{"compound": "SrZnPdGe2", "space_group": "I-4m2", "method": "DFT-r2SCAN", "heat of formation [eV per atom]": -0.60}
{"compound": "CdPtSn", "space_group": "F-43m", "method": "PET-MAD-S 1.6 (machine-learned potential)", "heat of formation [eV per atom]": -0.43}
{"compound": "Mg2Zn3S4Se", "space_group": "R3m, no. 160", "method": "DFT-PBEsol", "ΘD (elastic) [K]": 314.7}
{"compound": "ZrTiAg", "space_group": "I4mm, no. 107", "system": "+2% strain along the [100] axis, no transverse cell relaxation", "method": "DFT-HSE06", "density of electronic states g(E) within roughly 0.2 eV on either side of the Fermi level [states/eV per atom]": 0.361, "mean magnitude of the group velocity on the Fermi surface [10⁵ m/s]": 5.031, "E_strain [meV atom⁻¹]": 4.012, "longitudinal stress in uniaxial tension (+) or compression (−) [GPa]": 3.367}